DFT results

Crystal & Case & Method & Remark & Result \\
\hline
Si$_{3}$N$_{4}$ on (111)-oriented Si & mean line of the regular Si atoms inside the amorphous Si3N4 in a stack & r2SCAN ΔSCF on HSE06 geometries & one small model of the interface; includes this model's interface dipole & core-level Si 2p binding energy (from the valence band maximum of Si, calibrated to one measured line) 101.95 eV \\
SiO$_{2}$ on (111)-oriented Si & mean line of the regular Si atoms inside the amorphous SiO2 in a stack & r2SCAN ΔSCF on HSE06 geometries & one small model of the interface; includes this model's interface dipole & core-level Si 2p binding energy (from the valence band maximum of Si, calibrated to one measured line) 103.26 eV \\
Mo(110)/a-SiO$_{2}$/Mo(110) stack with 1.8 extra O atoms per nm² & Si atom (bonded to 2 O at 1.64 to 1.65 Å and 4 Mo at 2.55 to 2.98 Å; 2.0 Å into the amorphous SiO2 from the electrode's outer plane) in a stack & LAK ΔSCF on r2SCAN geometries & atoms' shifts narrowly missed their lab check; one small model of the interface; the stack has a lower, rebuilt form; the oxide's binding energies are probably too high & core-level Si 2p binding energy (from the Fermi level, calibrated to one measured line) 100.65 eV \\
bilayer of a-Al$_{2}$O$_{3}$ on top of a-InGaZn$_{4}$O$_{7}$ & added Si atom (bonded to 4 O at 1.58 to 1.67 Å; 3.4 Å into the amorphous InGaZn4O7 from the interface) at Si on Zn's site with added H (charge +1; 2.6 Å into the amorphous InGaZn4O7 from the interface) in a stack & HSE06 ΔSCF & atoms' shifts narrowly missed their lab check; one small model of the interface; includes a wider rearrangement of the stack & core-level Si 2p binding energy (from the valence band maximum of amorphous InGaZn4O7, calibrated to one measured line) 100.65 eV \\